Simulation summary

Calculations on SiClF2 on Si-terminated hexagonal MoSi2(10-11) with RPBE//rev-vdW-DF2 (remark: the same calculation in rev-vdW-DF2 missed its lab check; some starts fell apart, so it may be short-lived) yield a formation energy referenced to gas-phase HF, SiH4, HCl and H2 of -2.94 eV.
With HSE06 on r2SCAN geometries, we obtain for an O atom (bonded to 1 Ga and 2 Zn; 3.30 Å from the defect) at an O vacancy (charge 0; the missing O was bonded to 2 Ga and 1 Zn; nearest metals Zn at 1.6 Å, Ga at 1.6 Å, Ga at 2.7 Å, Zn at 3.7 Å and Ga at 3.7 Å) in a-GaZnO (Ga:Zn = 1:1) (remark: such values missed their lab check; a learned potential made the glass) an electric quadrupole coupling constant C_Q of the O-17 nucleus of 2.87 MHz.
Calculations on a stack of monoclinic HfO2(001) between TaN(001) electrodes (interface number 2) with DFT (PBEsol) (remark: one small model of the interface; the same calculation in HSE06 failed its lab check on electron barriers) yield an EF − E_VBM of the oxide of 3.67 eV.
Calculations on one He atom in HfSiO4 in the amorphous state (most stable site in a single supercell, center 3.15 Å from the nearest unperturbed host atom, shortest guest–host distance d(He–O) = 3.15 Å) with r2SCAN+rVV10 (remark: not checked against measurements; a learned potential made the glass) yield a dissolution energy (referenced to the free gas, negative if favorable) of -0.05 eV and a change in zero-point energy on dissolution of 0.01 eV.
With ωB97X-D3(BJ), we obtain for gaseous MoOCl(OtBu)⁻ (doublet, anion of: (tert-butoxo)chlorooxomolybdenum) a Hirshfeld spin population on the Cl atom of 0.06 and a tert-butoxo ligand spin population (Hirshfeld analysis) of 0.05.
Calculations on cubic Cu2ZrIn (Fm-3m, cubic) (after r2SCAN structural relaxation) with HSE06 + Boltzmann transport with a constant mean free path (remark: the same calculation in r2SCAN missed its lab check) yield an apparent carrier concentration from the magnitude of the mean Hall coefficient at 295 K of 3.08 ×10²² cm⁻³ and a Hall mobility per nanometre of carrier mean free path (T = 295 K) of 1.53 cm² V⁻¹ s⁻¹.
With r2SCAN-D4//ωB97X-D3(BJ), we obtain for the gas-phase dissociative electron attachment e⁻ + SnH2Et2 → SnH2Et + C2H5⁻ (remark: not checked against measurements) a thermodynamic threshold energy at 0 K of 2.87 eV.
With PBE0-D3(BJ)//ωB97X-D3(BJ), we obtain for gaseous ZrCl2(NEtMe) (name: dichloro(ethylmethylamido)zirconium) (remark: not checked against measurements) an ionization energy without geometry relaxation of 6.86 eV, an adiabatic IE with rearrangement upon ionization of 6.54 eV, an E(neutral) − E(anion) with both at the neutral equilibrium geometry of 0.59 eV, an adiabatic electron affinity of 0.66 eV and an anion VDE of 0.72 eV.
Calculations on aluminum-site chromium in monoclinic ordered Ga0.125Al0.875N (Cm, monoclinic) (ordered compound, not a random alloy, Wyckoff site 4b, 4 × N at d_avg = 1.89 Å) with r2SCAN with HSE06 band edges (remark: a charge may not be stable; this method missed its lab check) yield a maximum stable charge state of 3 e and a lowest stable net charge of -2 e.
With TASK on r2SCAN geometries, we obtain for F-substituted beta-Ga2O3 (C2/m, O-site fraction 1.11%, dopant concentration 6.3×10²⁰ cm⁻³) (neutral dopant in a periodic supercell, site coordinated by 3 Ga (1 tetrahedral), undoped r2SCAN lattice parameters, Cs site symmetry, without SOC) (remark: not checked against measurements; another form is close in energy, and other methods may prefer it) an energy shift of the top of the valence band on doping, with the cores of the host atoms lined up of -0.018 eV, a fraction of spectral weight preserved at the valence band edge of 97 %, a VBM weight on F of 0.0 %, a dopant-induced CB edge shift (host-core reference) of -0.072 eV, a retained spectral weight at the conduction band minimum (CBM) of 99 % and a F-projected weight of the conduction-band edge of 0.3 %.
With harmonic transition-state theory on RPBE//rev-vdW-DF2, we obtain for the carbon-depositing step CCN* → CN* + C* on mixed nickel/silicon-terminated NiSi(111) a log10(k1/s⁻¹), forward step, T = 200 °C of -5.5, a log10(k1/s⁻¹), forward step, T = 300 °C of -2.1 and a log10(k1/s⁻¹), forward step, T = 400 °C of 0.3.
With binary-encounter-Bethe (BEB) theory on Hartree-Fock orbitals with an ωB97M-V threshold, we obtain for gaseous CFI (name: fluoroiodomethylene) (remark: not checked against measurements) a total electron impact ionisation cross-section at 70 eV of 7.52 Å², a total electron impact ionisation cross-section at 100 eV of 7.20 Å², a total electron impact ionisation cross-section at 200 eV of 5.63 Å², a total electron impact ionisation cross-section at 500 eV of 3.30 Å² and a total electron impact ionisation cross-section at 1000 eV of 2.00 Å².
With harmonic transition-state theory on rev-vdW-DF2, we obtain for BCl2* → BCl* + Cl* on Ru(0001) (remark: this method missed its lab check on barriers) a log10(k1/s⁻¹), forward step, T = 200 °C of 12.1, a log10(k1/s⁻¹), forward step, T = 300 °C of 12.2, a log10(k1/s⁻¹), forward step, T = 400 °C of 12.2 and a log10 kb (s⁻¹ per site, unit coverages) at 300 °C of 2.8.
With r2SCAN on r2SCAN+rVV10 geometries, we obtain for an N atom (in C6H18N3Si; bonded to 2 C and Si, and to Al of the surface; one of 2 alike) of reacted SiH(NMe2)3 (split into C6H18N3Si (on Al and Ni) and H (on Ni)) on bare NiAl(110) (coverage 1.08 per nm²) (remark: other products may be lower; the hole is probably overscreened in this small cell) a Q_Bader of N (final state, incl. core-hole charge) of -1.36 e and a screening electrons gained by the adsorbate with the core hole (Bader count, which overstates charge transfer) of 0.58.
With CCSD(T)//ωB97X-D3(BJ), we obtain for gaseous SiH2Br (name: bromosilyl radical) an adiabatic ionization energy (AIE) of 7.77 eV.
With RPBE + transition-state theory with r2SCAN vibrations, we obtain for the Si atom adsorbed on the Si-terminated C49-ZrSi2(021) surface (ideal truncation of the bulk crystal) (remark: the same calculation in r2SCAN missed its lab check on pure metals' adatoms; a lower path may exist; another, rearranged cut of this plane is lower; this ideal face wouldn't be stable in equilibrium) a log10 of the defect diffusion coefficient in cm²/s at 300 °C perpendicular to [100] of -11.8.